Computed values

We ran B2GP-PLYP-D3(BJ)//ωB97X-D3(BJ) on gaseous tBu (name: tert-butyl radical) (remark: not checked against measurements) and found that its VIE is 7.11 eV.

When the gas-phase reaction TaCl3(OH)2 → TaCl3(OH) + OH is calculated with ωB97M-V//PBE0-D3(BJ) in PySCF (remark: not checked against measurements), the bond dissociation enthalpy at 298 K is 429.2 kJ mol⁻¹.

We ran ωB97X-D3(BJ) on gaseous CHFBr⁺ (singlet, cation of: bromofluoromethyl radical) and found that its harmonic vibrational frequency of mode 1 of 6 (ascending order) is 409 cm-1, its harmonic vibrational frequency of mode 2 of 6 (ascending order) is 852 cm-1, its harmonic vibrational frequency of mode 3 of 6 (ascending order) is 958 cm-1, its harmonic vibrational frequency of mode 4 of 6 (ascending order) is 1336 cm-1, its harmonic vibrational frequency of mode 5 of 6 (ascending order) is 1475 cm-1 and its harmonic vibrational frequency of mode 6 of 6 (ascending order) is 3163 cm-1.

We ran r2SCAN on an In atom (with a share of the trapped electrons; neighbours O at 2.09, 2.20 and 2.22 Å; nearest metal Zn at 2.91 Å; 3.87 Å from the defect) at interstitial H (charge -1; as a hydroxyl; nearest metals Zn at 2.3 Å, Ga at 2.5 Å, Zn at 2.8 Å, Ga at 2.9 Å and Ga at 3.2 Å) in amorphous form of InGaZnO4 (remark: such values missed their lab check, which had only other elements; a learned potential made the glass; it may ionize in a larger cell; metals trap two of the electrons, and in HSE06 such forms are almost never as stable as charge +1; includes a lasting rearrangement of the glass) and found that its indium-115 quadrupolar coupling C_Q is 243 MHz and its EFG tensor asymmetry is 0.28.

When gaseous CH3Br (10 Pa in 100 Pa of N2) is calculated with unimolecular rate theory on ωB97M(2)//PBE0-D3(BJ) (remark: the same calculation in ωB97M-V missed its lab check on main-group rates), the log10(k_max / s⁻¹) for total one-step unimolecular decomposition at 100 °C, with k_max an upper bound is -28.1, the log10(k_max / s⁻¹) for total one-step unimolecular decomposition at 200 °C, with k_max an upper bound is -19.7, the log10(k_max / s⁻¹) for total one-step unimolecular decomposition at 300 °C, with k_max an upper bound is -14.2 and the log10(k_max / s⁻¹) for total one-step unimolecular decomposition at 400 °C, with k_max an upper bound is -10.3.

When the reaction MoF6 → MoF5* + F* at a full inhibitor layer of (dimethylamino)trimethylsilane (bound by SiMe3(NMe2) + H* → SiC3H9* + C2H7N; 2.8 per nm²), less one molecule per cell, on amorphous SiO2 film surface with an areal OH density of 4.1/nm² (1.45 nm² cell) is calculated with r²SCAN+rVV10 (remark: an unconfirmed saddle; one patch of a glass that a learned potential made; the slab has a lower form), the reacting Mo–O bond distance at the saddle point is 1.93 angstrom, the reacting F–Si bond distance at the saddle point is 1.65 angstrom, the reacting Mo–F bond distance at the saddle point is 2.32 angstrom and the reacting O–Si bond distance at the saddle point is 2.21 angstrom.

When the band of the Si-H stretch of SiH bonded to Ge and two Si (one mode per cell) at the reacting site before the step SiH2Cl2(g) → SiH2Cl* + Cl* (at two bonded surface atoms (bare Ge and bare Ge)) on otherwise hydrogen-terminated Si(110) surface (1.3 nm² cell) is calculated with rev-vdW-DF2 (remark: not checked against measurements), the absolute IR intensity A per cell (E-field perpendicular to the surface) is 6.2 km/mol.

We ran ωB97X-D3(BJ) on the transition state of the gas-phase silylation MoH2Cp2 + SiH4 → MoH2(SiH3)Cp + CpH (triplet path) and found that its distance between the H and C atoms of the bond being made is 1.63 angstrom and its MBO of the forming H–C bond is 0.27.

When substitutional Pt at the Nb site 4.1 Å below the Si-terminated NbSi2(10-12) surface is calculated with r²SCAN+rVV10 on rescaled rev-vdW-DF2 geometries (remark: the same calculation in rev-vdW-DF2 missed its lab check on pure metals), the E_f(Pt_Nb) with respect to solid Pt and Nb is 1.65 eV.

When Ni2SnP (Pnma) (r2SCAN structure, axes b < c < a) is calculated with LAK + Boltzmann transport with a constant mean free path (remark: the same calculation in r2SCAN missed its lab check; so anisotropic that a polycrystal's value can lie far from the mean), the 295 K ordinary Hall coeff. (low field, B along a, − for electrons, + for holes) is 3.98 ×10⁻¹⁰ m³/C, the 295 K ordinary Hall coeff. (low field, B along b, − for electrons, + for holes) is -0.948 ×10⁻¹⁰ m³/C, the ordinary Hall resistivity per unit field ρ_H/B at 295 K for weak B along c (negative for electron-like conduction) is 1.59 ×10⁻¹⁰ m³/C and the ordinary ⟨R_H⟩ (295 K, B → 0, orientation average) is 1.54 ×10⁻¹⁰ m³/C.

We ran rev-vdW-DF2 on the (110) surface of ScSi (Cmcm) (outer planes as cut: Sc/Si/Si/Sc at depths of 0.0/1.0/1.6/2.7 Å, axes: 4.0 × 9.9 × 3.7 Å) (remark: not checked against measurements) and found that its work function Φ is 2.89 eV.

When wz-GaN:Sr,Si with 4.17% Sr and 4.17% Si as percentages of all cation sites (stress-free, one quasi-random Ga44Sr2Si2N48 cell) is calculated with r²SCAN+rVV10 (remark: not checked against measurements), the stiffened longitudinal acoustic velocity along c is 7.96 km/s.

When wurtzite AlN with Sc on 45.8% of the cation sites (stress-free, one quasi-random Al26Sc22N48 cell, uniform polarization reversal through the layered hexagonal structure) is calculated with r2SCAN, the P_s along c (ΔP/2) is 97.1 μC/cm².

We ran ωB97M-V//ωB97X-D3(BJ) on gaseous PtOCl2⁻ (anion of: dichlorooxoplatinum) and found that its ground state multiplicity M is 2.

We ran HSE06 on r²SCAN geometries on an O atom (bonded to 3 Ga at 1.87 to 1.91 Å) (the higher in coupling of 2 such) in amorphous form of Ga2O3 (defect-free, quenched sample 4) (remark: such values missed their lab check; a learned potential made the glass) and found that its ¹⁷O quadrupole coupling C_Q (eQV_zz/h) is 6.07 MHz.

We ran optB88-vdW//rev-vdW-DF2 on H2(ads) → 2 H(ads) on Ir(111) with 7.8 preadsorbed F atoms per nm² (1.03 nm² cell) (remark: not checked against measurements; an adsorbed state may be short-lived) and found that its energy change of the surface reaction, each species adsorbed on its own is -0.21 eV.